Relaxed structures from a DFT study of interstitial Be at the As core of the 90° Shockley partial in BAs (F-43m)

They can include metastable forms and reference structures, such as a clean host or a free molecule. Learned potentials proposed many of the starting structures, and made any amorphous part.

The defect in the dipole's cell (As288B288Be, charge +2), relaxed in r2SCAN:
577
Lattice="16.5858 -16.6472 0.0114 18.557 16.6472 -0.0169 0 0 13.5337" pbc="T T T"
As 17.336 -14.206 0.037
B 19.248 -13.501 0.031
As 13.287 -11.442 0.021
As 19.149 -11.428 0.02
B 15.237 -10.74 0.021
B 21.066 -10.714 0.01
As 15.2 -8.656 0.016
As 21.03 -8.663 0.008
B 17.156 -7.97 0.013
As 17.171 -5.893 0.015
B 7.262 -5.177 0.008
B 13.258 -5.177 0.009
B 19.129 -5.211 0.009
As 30.623 -3.175 0.018
As 7.19 -3.08 0.007
As 13.337 -3.087 0.012
As 19.207 -3.137 0.017
B 21.167 -2.463 0.009
B 3.223 -2.434 0.033
B 15.347 -2.416 0.013
As 21.328 -0.385 0.026
As 32.333 -0.371 0.034
As 15.57 -0.339 0.029
B 17.553 0.349 0.018
B 23.285 0.255 0.032
B 30.369 0.318 0.031
As 17.79 2.423 0.013
As 6.49 2.485 0.009
As 12.065 2.55 0.022
B 19.781 3.11 0.011
B 31.967 3.121 -0.008
B 13.998 3.182 0.005
As 14.079 5.235 0.003
As 19.892 5.188 0.008
B 16.022 5.909 0.003
B 21.879 5.862 0.007
B 27.85 5.857 -0.004
As 16.055 7.971 0.005
As 21.91 7.953 0.005
B 23.883 8.639 0.001
B 12.189 8.654 -0.01
B 17.999 8.662 0.003
As 17.978 10.734 0.007
As 23.862 10.743 0.001
B 14.096 11.407 0
B 19.921 11.429 0.007
As 19.84 13.507 0.015
B 15.941 14.187 0.009
As 3 -0.34 0.084
B 1.014 0.354 0.065
B 6.742 0.388 0.083
B 11.604 0.564 0.29
B 9.95 0.556 0.987
B 26.143 0.15 1.135
As 9.325 2.54 1.531
As 27.738 -3.162 1.646
As 10.301 -3.01 1.595
B 7.365 5.96 1.642
As 14.408 -14.212 1.726
B 16.338 -13.506 1.724
As 16.233 -11.43 1.714
As 22.038 -11.399 1.694
B 12.261 -10.758 1.709
B 18.169 -10.737 1.709
As 12.247 -8.659 1.7
As 18.131 -8.663 1.706
As 23.933 -8.65 1.678
B 8.293 -7.974 1.702
B 14.213 -7.96 1.707
B 20.071 -7.971 1.699
B 25.876 -7.997 1.686
As 25.869 -5.961 1.69
As 14.229 -5.869 1.708
As 20.085 -5.906 1.703
As 8.289 -5.846 1.695
B 16.206 -5.193 1.707
B 22.031 -5.235 1.692
B 27.781 -5.237 1.667
B 10.278 -5.134 1.653
As 22.098 -3.169 1.699
As 4.244 -3.108 1.724
As 16.287 -3.113 1.715
B 24.05 -2.537 1.69
B 29.644 -2.479 1.697
B 6.203 -2.371 1.732
B 12.379 -2.357 1.685
B 18.271 -2.43 1.71
As 24.242 -0.465 1.695
As 18.458 -0.354 1.728
As 29.469 -0.399 1.734
B 20.443 0.33 1.724
B 33.237 0.348 1.73
B 14.687 0.364 1.729
As 26.755 2.24 1.677
As 14.898 2.443 1.701
As 20.736 2.4 1.704
As 3.641 2.452 1.717
Be 28.908 2.985 1.698
B 16.858 3.128 1.702
B 22.782 3.052 1.699
B 5.522 3.19 1.69
B 11.178 3.299 1.679
As 22.863 5.146 1.694
As 16.966 5.201 1.697
As 28.838 5.185 1.692
As 11.206 5.309 1.687
B 24.871 5.796 1.686
B 13.142 5.942 1.685
B 18.93 5.89 1.696
As 24.884 7.931 1.687
As 13.157 7.986 1.684
As 18.968 7.968 1.696
B 15.09 8.669 1.69
B 20.93 8.656 1.695
As 15.067 10.73 1.693
As 20.912 10.742 1.698
B 16.995 11.426 1.695
B 22.87 11.448 1.696
As 16.915 13.496 1.701
B 18.834 14.201 1.703
As 18.62 16.294 1.718
As 12.727 -0.281 1.769
B 3.969 0.371 1.785
As 6.031 -0.271 1.875
B 27.515 0.111 1.955
As 9.848 -0.234 3.025
B 8.351 3.265 3.247
B 9.394 -2.308 3.293
As 8.332 5.293 3.317
As 17.331 -14.205 3.42
B 19.246 -13.497 3.414
As 13.285 -11.446 3.401
As 19.148 -11.427 3.402
B 15.236 -10.743 3.404
B 21.07 -10.725 3.391
As 9.274 -8.677 3.403
As 15.201 -8.658 3.398
As 21.035 -8.665 3.391
B 11.249 -7.958 3.387
B 17.157 -7.971 3.396
B 22.968 -7.982 3.373
As 17.175 -5.892 3.397
As 22.973 -5.936 3.385
As 11.255 -5.837 3.371
B 24.911 -5.295 3.381
B 13.247 -5.163 3.399
B 19.134 -5.206 3.393
B 7.31 -5.12 3.397
As 24.941 -3.262 3.392
As 30.61 -3.17 3.396
As 13.304 -3.065 3.411
As 19.22 -3.131 3.397
As 7.295 -2.98 3.395
B 26.847 -2.563 3.403
B 21.184 -2.453 3.392
B 3.202 -2.437 3.409
B 15.329 -2.409 3.408
As 21.395 -0.378 3.406
As 32.332 -0.372 3.426
As 2.966 -0.343 3.432
B 23.401 0.27 3.433
B 0.985 0.354 3.424
B 11.786 0.393 3.443
B 17.535 0.35 3.426
As 23.727 2.332 3.42
As 17.79 2.424 3.398
As 30.046 2.366 3.444
As 12.03 2.483 3.372
As 6.467 2.55 3.396
B 25.809 2.912 3.406
B 13.976 3.145 3.385
B 19.782 3.112 3.391
B 31.964 3.118 3.418
As 25.864 5.08 3.385
As 14.067 5.214 3.379
As 19.895 5.191 3.387
B 16.015 5.897 3.384
B 21.884 5.866 3.382
B 27.847 5.856 3.383
B 10.253 5.965 3.366
As 10.253 7.995 3.374
As 16.048 7.966 3.382
As 21.918 7.961 3.382
B 12.188 8.665 3.363
B 17.994 8.658 3.385
B 23.896 8.656 3.376
As 12.17 10.716 3.355
As 17.972 10.732 3.387
As 23.889 10.773 3.379
B 14.092 11.413 3.379
B 19.913 11.426 3.388
As 19.827 13.505 3.392
B 15.935 14.188 3.393
As 15.539 -0.333 3.451
B 30.38 0.305 3.451
As 26.68 -0.531 3.631
B 6.921 0.554 3.691
B 8.568 0.547 4.399
As 9.195 2.516 4.93
As 10.288 -3.007 5.042
B 7.369 5.946 5.027
As 14.421 -14.214 5.121
B 16.347 -13.51 5.119
As 16.233 -11.433 5.099
As 22.035 -11.394 5.092
B 12.283 -10.755 5.091
B 18.169 -10.739 5.094
As 12.25 -8.657 5.08
As 18.129 -8.665 5.09
As 23.934 -8.658 5.063
B 8.288 -7.968 5.088
B 14.217 -7.963 5.088
B 20.069 -7.975 5.082
B 25.872 -7.995 5.071
As 25.869 -5.963 5.077
As 14.233 -5.874 5.086
As 20.082 -5.91 5.085
As 8.286 -5.847 5.087
B 27.804 -5.308 5.073
B 16.211 -5.196 5.086
B 22.024 -5.241 5.077
B 10.271 -5.133 5.066
As 27.787 -3.278 5.065
As 22.083 -3.183 5.086
As 4.224 -3.126 5.089
As 16.298 -3.117 5.091
B 24.023 -2.567 5.087
B 29.652 -2.507 5.102
B 6.164 -2.374 5.085
B 12.332 -2.352 5.12
B 18.282 -2.429 5.087
As 24.268 -0.541 5.142
As 18.487 -0.353 5.097
As 29.482 -0.422 5.136
B 20.464 0.336 5.088
B 33.228 0.345 5.129
B 3.849 0.367 5.133
As 27.006 2.325 5.093
As 14.882 2.442 5.091
As 20.726 2.408 5.086
As 3.637 2.457 5.096
B 16.854 3.123 5.084
B 22.743 3.075 5.08
B 28.985 3.074 5.105
B 5.525 3.207 5.091
B 11.129 3.176 5.054
As 11.18 5.239 5.057
As 16.964 5.2 5.079
As 22.852 5.163 5.075
As 28.883 5.166 5.073
B 24.855 5.828 5.06
B 13.122 5.908 5.062
B 18.931 5.886 5.078
As 24.876 7.946 5.066
As 13.147 7.963 5.057
As 18.967 7.964 5.077
B 20.929 8.649 5.075
B 15.085 8.652 5.068
As 15.067 10.714 5.067
As 20.908 10.735 5.076
B 16.994 11.422 5.078
B 22.863 11.435 5.072
As 16.918 13.495 5.083
B 18.839 14.199 5.089
As 18.633 16.293 5.116
As 5.797 -0.289 5.176
As 12.494 -0.26 5.245
B 27.574 0.297 5.205
B 14.568 0.371 5.15
As 8.669 -0.267 6.406
As 26.597 -0.602 6.632
B 26.844 -2.615 6.743
B 9.143 -2.337 6.669
B 25.821 3.008 6.722
B 8.348 3.246 6.657
As 25.847 5.122 6.743
As 8.323 5.278 6.717
B 10.25 5.941 6.744
As 10.253 7.977 6.749
B 12.197 8.626 6.749
As 12.19 10.661 6.742
As 17.345 -14.206 6.807
B 19.254 -13.5 6.8
As 13.284 -11.45 6.788
As 19.152 -11.427 6.787
B 15.237 -10.744 6.79
B 21.068 -10.712 6.777
As 9.28 -8.687 6.778
As 15.199 -8.659 6.783
As 21.033 -8.659 6.775
B 11.253 -7.97 6.768
B 17.156 -7.97 6.781
B 22.966 -7.984 6.756
As 11.267 -5.858 6.752
As 17.173 -5.891 6.782
As 22.971 -5.94 6.767
B 24.909 -5.311 6.773
B 7.26 -5.174 6.776
B 13.257 -5.178 6.776
B 19.133 -5.205 6.777
As 24.931 -3.284 6.774
As 30.642 -3.21 6.771
As 7.189 -3.079 6.774
As 13.337 -3.088 6.779
As 19.215 -3.13 6.784
B 3.222 -2.435 6.798
B 15.347 -2.415 6.778
B 21.178 -2.448 6.776
As 21.365 -0.372 6.784
As 32.306 -0.379 6.839
As 3.001 -0.342 6.847
As 15.574 -0.339 6.797
B 17.561 0.349 6.785
B 23.335 0.285 6.783
B 30.3 0.301 6.846
B 1.014 0.353 6.828
B 6.742 0.387 6.848
As 17.792 2.424 6.781
As 23.721 2.352 6.753
As 29.984 2.376 6.806
As 6.491 2.483 6.775
As 12.064 2.55 6.787
B 19.781 3.11 6.778
B 31.942 3.114 6.792
B 13.997 3.182 6.769
As 14.078 5.235 6.764
As 19.892 5.188 6.774
B 27.845 5.831 6.76
B 16.022 5.91 6.766
B 21.878 5.863 6.77
As 16.054 7.972 6.764
As 21.909 7.953 6.769
B 23.881 8.642 6.763
B 17.998 8.661 6.767
As 17.977 10.733 6.769
As 23.861 10.744 6.765
B 14.105 11.381 6.759
B 19.92 11.428 6.771
As 19.839 13.506 6.778
B 15.943 14.18 6.78
B 11.603 0.564 7.057
B 9.95 0.556 7.753
As 9.325 2.538 8.297
As 23.933 -8.656 8.444
B 27.811 -5.345 8.438
B 10.278 -5.132 8.419
As 27.813 -3.325 8.409
As 10.301 -3.009 8.361
B 26.163 0.28 8.373
As 26.737 2.308 8.428
B 11.178 3.296 8.446
B 7.364 5.956 8.408
As 14.423 -14.216 8.492
B 16.349 -13.504 8.49
As 16.239 -11.43 8.48
As 22.039 -11.401 8.46
B 12.259 -10.789 8.477
B 18.174 -10.734 8.476
As 12.234 -8.675 8.466
As 18.134 -8.661 8.472
B 8.292 -7.971 8.469
B 14.207 -7.973 8.474
B 20.074 -7.967 8.466
B 25.874 -8.011 8.454
As 25.874 -5.981 8.457
As 14.224 -5.877 8.475
As 20.089 -5.9 8.469
As 8.289 -5.843 8.462
B 16.203 -5.196 8.473
B 22.037 -5.224 8.458
As 22.104 -3.155 8.466
As 4.245 -3.11 8.489
As 16.285 -3.114 8.48
B 29.71 -2.593 8.482
B 24.054 -2.498 8.455
B 6.203 -2.37 8.498
B 12.379 -2.356 8.451
B 18.27 -2.429 8.474
As 18.469 -0.353 8.494
As 24.21 -0.413 8.492
As 12.727 -0.281 8.534
B 20.464 0.335 8.488
B 33.256 0.344 8.5
B 3.973 0.37 8.548
B 14.687 0.366 8.494
As 14.896 2.445 8.467
As 20.738 2.406 8.473
As 3.648 2.451 8.482
B 28.888 2.967 8.467
B 16.857 3.129 8.467
B 22.778 3.067 8.468
B 5.526 3.189 8.456
As 28.832 5.111 8.462
As 16.965 5.203 8.463
As 22.86 5.159 8.464
As 11.207 5.304 8.454
B 24.862 5.828 8.452
B 13.144 5.933 8.452
B 18.929 5.89 8.462
As 24.878 7.947 8.454
As 13.163 7.97 8.45
As 18.967 7.967 8.462
B 15.095 8.658 8.456
B 20.929 8.656 8.461
As 15.076 10.714 8.458
As 20.911 10.742 8.464
B 17.001 11.419 8.462
B 22.869 11.446 8.462
As 16.924 13.488 8.468
B 18.839 14.197 8.469
As 18.633 16.291 8.483
As 29.502 -0.562 8.604
As 6.033 -0.272 8.639
As 27.251 -0.594 9.788
As 9.847 -0.234 9.792
B 8.352 3.263 10.014
B 22.975 -7.976 10.137
As 22.983 -5.925 10.148
As 11.254 -5.838 10.136
B 24.93 -5.274 10.14
As 24.961 -3.221 10.134
B 26.912 -2.595 10.082
B 9.394 -2.307 10.06
As 30.009 2.369 10.138
As 12.029 2.482 10.14
As 8.332 5.29 10.084
B 10.253 5.958 10.134
As 10.255 7.985 10.142
B 12.198 8.634 10.138
B 23.894 8.66 10.148
As 12.191 10.668 10.132
As 23.888 10.775 10.149
As 17.346 -14.204 10.181
B 19.255 -13.495 10.177
As 13.29 -11.448 10.168
As 19.153 -11.425 10.168
B 15.241 -10.744 10.168
B 21.075 -10.722 10.157
As 9.28 -8.685 10.159
As 15.201 -8.661 10.164
As 21.04 -8.661 10.157
B 11.249 -7.958 10.153
B 17.156 -7.972 10.162
As 17.173 -5.894 10.162
B 13.246 -5.163 10.165
B 19.131 -5.207 10.158
B 7.309 -5.117 10.162
As 30.65 -3.222 10.183
As 13.304 -3.065 10.176
As 19.211 -3.132 10.161
As 7.295 -2.978 10.161
B 21.173 -2.457 10.156
B 3.205 -2.438 10.176
B 15.328 -2.408 10.173
As 21.385 -0.379 10.191
As 32.374 -0.374 10.197
As 2.976 -0.344 10.196
As 15.539 -0.332 10.214
B 23.397 0.292 10.202
B 30.423 0.29 10.211
B 1.002 0.354 10.186
B 11.786 0.393 10.209
B 17.535 0.352 10.189
As 17.787 2.426 10.163
As 23.738 2.36 10.185
As 6.468 2.549 10.163
B 25.828 3.01 10.152
B 13.975 3.145 10.154
B 19.778 3.114 10.157
B 31.955 3.119 10.152
As 25.85 5.125 10.155
As 14.067 5.213 10.15
As 19.893 5.193 10.155
B 27.846 5.836 10.154
B 16.014 5.896 10.153
B 21.881 5.871 10.153
As 16.049 7.964 10.153
As 21.916 7.965 10.151
B 17.995 8.656 10.154
As 17.974 10.729 10.156
B 14.112 11.375 10.159
B 19.915 11.425 10.156
As 19.831 13.502 10.16
B 15.953 14.179 10.165
B 6.921 0.553 10.458
B 8.567 0.546 11.167
B 27.579 0.311 11.576
As 9.195 2.515 11.699
As 12.251 -8.655 11.846
As 23.936 -8.658 11.828
B 8.288 -7.967 11.848
B 20.065 -7.98 11.847
B 25.873 -7.995 11.834
As 25.873 -5.963 11.836
As 20.074 -5.921 11.85
As 8.286 -5.846 11.847
B 22.012 -5.26 11.84
B 27.81 -5.314 11.822
B 10.271 -5.132 11.832
As 27.799 -3.285 11.792
As 22.052 -3.214 11.842
As 10.288 -3.007 11.808
B 23.977 -2.611 11.837
As 27.018 2.34 11.77
B 22.74 3.078 11.848
B 29 3.079 11.817
B 11.129 3.175 11.823
As 11.18 5.238 11.827
As 16.964 5.2 11.849
As 22.85 5.165 11.847
As 28.887 5.171 11.842
B 24.854 5.829 11.842
B 7.37 5.946 11.793
B 13.122 5.906 11.837
B 18.93 5.886 11.847
As 24.876 7.948 11.841
As 13.148 7.961 11.838
As 18.967 7.964 11.846
B 15.087 8.648 11.846
B 20.929 8.65 11.845
As 20.908 10.736 11.846
B 16.998 11.418 11.849
B 22.863 11.436 11.842
As 14.431 -14.213 11.869
B 16.353 -13.507 11.866
As 16.236 -11.432 11.864
As 22.035 -11.393 11.859
B 12.287 -10.752 11.856
B 18.17 -10.739 11.859
As 18.128 -8.668 11.855
B 14.217 -7.962 11.854
As 14.232 -5.873 11.852
B 16.209 -5.196 11.853
As 4.225 -3.126 11.859
As 16.295 -3.118 11.857
B 29.663 -2.509 11.853
B 6.165 -2.374 11.853
B 12.332 -2.352 11.886
B 18.277 -2.43 11.853
As 24.14 -0.594 11.921
As 18.475 -0.353 11.863
As 29.512 -0.416 11.888
As 5.797 -0.289 11.945
B 20.446 0.336 11.862
B 33.271 0.347 11.89
B 3.85 0.367 11.901
B 14.567 0.371 11.916
As 14.881 2.442 11.859
As 20.72 2.409 11.85
As 3.638 2.458 11.863
B 16.853 3.124 11.852
B 5.526 3.207 11.858
As 15.072 10.708 11.852
As 16.926 13.49 11.857
B 18.846 14.199 11.857
As 18.657 16.294 11.876
As 12.493 -0.26 12.01
As 26.393 -0.612 12.876
As 8.669 -0.267 13.175
B 26.78 -2.581 13.401
B 9.144 -2.338 13.437
B 8.347 3.249 13.425
As 9.275 -8.675 13.534
B 11.254 -7.967 13.534
B 22.964 -7.99 13.521
As 11.268 -5.855 13.517
As 22.963 -5.949 13.531
B 24.903 -5.325 13.53
As 24.901 -3.307 13.521
As 23.711 2.324 13.506
As 30.044 2.378 13.497
B 25.822 2.915 13.463
As 25.864 5.085 13.513
As 8.323 5.282 13.484
B 10.25 5.947 13.511
As 10.252 7.986 13.517
As 12.176 10.703 13.521
